## tetragonal YOs₂Si₂ (space group I4/mmm)
r²SCAN results
mean phonon frequency (Y): 130 cm-1
mean phonon frequency (Os): 144 cm-1
mean phonon frequency (Si): 367 cm-1

## orthorhombic Ba₂Ge₂Se₅ (space group Pnma)
r²SCAN+rVV10 results
mean phonon frequency (Ba): 80 cm-1
mean phonon frequency (Ge): 169 cm-1
mean phonon frequency (Se): 127 cm-1

## orthorhombic Ba₃SrSi₂ (space group Pmc2₁)
r²SCAN results
mean phonon frequency (Ba): 72 cm-1
mean phonon frequency (Sr): 78 cm-1
mean phonon frequency (Si): 175 cm-1

## triclinic ZnInGaTe₂Se₂ (space group P1)
r²SCAN+rVV10 results
mean phonon frequency (Zn): 140 cm-1
mean phonon frequency (In): 122 cm-1
mean phonon frequency (Ga): 168 cm-1
mean phonon frequency (Te): 110 cm-1
mean phonon frequency (Se): 146 cm-1